With r2SCAN, we obtain for orthorhombic In6Y5Ca [Immm, No. 71] a plasma frequency of 3.46 eV, a rms Fermi velocity of 5.19 ×10⁵ m/s, a resistivity times mean free path of 23.8 ×10⁻¹⁶ Ω m², a lowest plasma frequency of 3.38 eV, a highest plasma frequency of 3.56 eV and a resistivity times mean free path along best axis of 23.0 ×10⁻¹⁶ Ω m².
With r²SCAN+U+rVV10, we obtain for Cs2CrBr6 [Fm-3m] a states at the Fermi level of 1.05 per eV per atom.
With r2SCAN, we obtain for tetragonal Fe4CaRbAs4 [P4/mmm, No. 123] (remark: metallic, and in good metals electrons carry most of the heat) a bulk over shear modulus of 1.99, a longitudinal sound speed of 3.88 km/s, a transverse sound speed of 2.13 km/s, a mean sound speed of 2.38 km/s, a Debye temperature of 258 K and a minimum lattice thermal conductivity of 0.60 W/(m K).
With HSE06, we obtain for monoclinic MgSb2Te4 [C2/m, No. 12] a computed band gap of 0.9 eV.